Q: What does r2SCAN+U give for rutile-type VF2?
A: The calculated band gap is 2.63 eV.

Task: estimate the r2SCAN result for tetragonal SrNiGe3 (#107).
Answer: calculated band gap 0.00 eV

Q: What does HSE06 give for LuSF (P63/mmc)?
A: The calculated band gap is 3.57 eV.

Q: What does r2SCAN give for rhombohedral TlGdS2 (#166)?
A: The calculated band gap is 1.91 eV.

Q: What does HSE06 give for monoclinic Cr5F13 (#12)?
A: The calculated band gap is 3.10 eV.

Task: estimate the r2SCAN result for monoclinic Li2Co2SnS5 (#5).
Answer: calculated band gap 1.35 eV

Q: What does HSE06 give for tetragonal Zn2AuGaTe4 (#112)?
A: The calculated band gap is 0.99 eV.

Q: What does PBE0 give for monoclinic MgB2O4 (#5)?
A: The calculated band gap is 7.67 eV.

Q: What does r2SCAN give for monoclinic LiV2CrH6 (#12) (non-spin-polarized)?
A: The calculated band gap is 0.00 eV.

Task: estimate the DD-r2SCANH with spin-orbit coupling result for cubic Rb2CuRhCl6 (#225).
Answer: calculated band gap 1.33 eV

Task: estimate the HSE06 result for orthorhombic Cs2NiSb2 (#63).
Answer: calculated band gap 1.39 eV

Q: What does r2SCAN+rVV10 give for monoclinic LaYS2I2 (#13)?
A: The calculated band gap is 3.06 eV.